At the DFT (r2SCAN) level, La7Nb24VO72 (space group #1) (remark: the magnetic order is undecided) shows a largest atomic moment of 1.48 μB and a magnetisation of 0.02 T.